Within r2SCAN, Cd1 Co2 Zr2 [P4/mbm, #127] is found to have a B0 of 119 GPa.